DFT results

compound & space group & functional & ρ_calc [g/cm3] & signed distance to the hull of all other phases (positive above) [meV per atom] & cohesion energy [eV/atom] \\
\hline
RbSiBO₄ & P31c, trigonal & PBE & 3.53 & 59 & 5.89 \\
cesium rubidium cobalt oxide CsRbCo₂O₅ & R3, rhombohedral & r2SCAN & 3.63 & 76 & 4.13 \\